DFT results

HSE06 run on AlB2-type hafnium diboride in P6/mmm finished: bulk modulus = 261 GPa [experiment: bulk modulus 210 GPa (298 K, derived from measured Young's and shear moduli; common value for TiB2, ZrB2 and HfB2)]
PET-OMat-S (machine-learned potential) run on Mn2Al4GaGe in P-3m1, 2 + 2 superlattice finished: bulk modulus = 111 GPa
PBEsol run on Ta2Nb2FePt in Cmme, (1+1) SL finished: bulk modulus = 231 GPa
PET-OMAD-S (machine-learned potential) run on MgAl2Se2S2 in C2, (1+1) SL finished: bulk modulus = 38 GPa
SevenNet-0 (machine-learned potential) run on Mg2TiVIr2Zn2 in Pmn2_1, (2+2) SL finished: bulk modulus = 123 GPa
PET-OMat-S (machine-learned potential) run on MnPd4Ni3 in I4/mmm finished: bulk modulus = 154 GPa
PET-OMat-S (machine-learned potential) run on TiV2Mo in Immm finished: bulk modulus = 160 GPa
PBEsol run on MoWSiGe3 in Cm, (2+2) SL finished: bulk modulus = 195 GPa
EAM (force field) run on Ti4Cu3Ni3 in Cmmm, (1+1) SL (remark: doubtful: it relaxed to a cell whose proportions differ from the given one's by over 8%) finished: bulk modulus = 119 GPa
EAM (force field) run on WCo4Pt in F-43m finished: bulk modulus = 234 GPa
PET-OMAD-S (machine-learned potential) run on Cs2Zn2AsP in P-6m2, (1+1) SL finished: bulk modulus = 33 GPa
PET-OMat-S (machine-learned potential) run on Hf4Au2AlIn in P4/mmm, (1+1) SL finished: bulk modulus = 114 GPa
EAM (force field) run on Pd2Pt2CoNi in P4mm, (1+1) SL finished: bulk modulus = 223 GPa
PET-OMat-S (machine-learned potential) run on FeRuN4 in P21212, 2 + 2 superlattice finished: bulk modulus = 275 GPa
EAM (force field) run on Fe2Co2PtNi in P6mm, 1 + 1 superlattice finished: bulk modulus = 195 GPa
EAM (force field) run on Mg4NiPdAl2 in P-3m1, (2+2) SL finished: bulk modulus = 65 GPa
MACE-MPA-0 (machine-learned potential) run on LiHg2InS4 in I-4 finished: bulk modulus = 40 GPa
MACE-MPA-0 (machine-learned potential) run on Na2TiAlTe4 in P-3m1, (1+1) SL finished: bulk modulus = 29 GPa
PET-OMAD-S (machine-learned potential) run on KNaCd2Bi2 in P-3m1 finished: bulk modulus = 20 GPa
EAM (force field) run on CoAgCu4 in Amm2, (1+1) SL finished: bulk modulus = 122 GPa
PET-OMat-S (machine-learned potential) run on LiYbAg2SbP in P3m1, (1+1) SL finished: bulk modulus = 71 GPa
rev-vdW-DF2 run on BiSeI in P63mc finished: bulk modulus = 22 GPa
PET-OMat-S (machine-learned potential) run on BaMg3Ag2 in P6/mmm finished: bulk modulus = 36 GPa
PET-OMat-S (machine-learned potential) run on ZrSnS4 in I-4 finished: bulk modulus = 9 GPa
PET-OMAD-S (machine-learned potential) run on BaSrPb4 in P2_1/m, (2+2) SL (remark: doubtful: it relaxed to a cell whose proportions differ from the given one's by over 8%) finished: bulk modulus = 30 GPa
EAM (force field) run on Co4Pd in Immm finished: bulk modulus = 175 GPa
PET-OMAD-S (machine-learned potential) run on Ba3STeSe in P2/m, 1 + 1 superlattice finished: bulk modulus = 37 GPa
SevenNet-l3i5 (machine-learned potential) run on Ca2AgO3 in C2/m finished: bulk modulus = 84 GPa
SevenNet-l3i5 (machine-learned potential) run on YLuLa6O2 in Pmma, (2+2) SL finished: bulk modulus = 54 GPa
HSE06 run on Heusler TaNi2Al finished: bulk modulus = 208 GPa
MACE-MPA-0 (machine-learned potential) run on HfRuSi in P-6m2 finished: bulk modulus = 162 GPa
PET-OMat-S+D3(BJ) (machine-learned potential) run on AgCuAlGaSe2Te2 in P2, (2+2) SL finished: bulk modulus = 56 GPa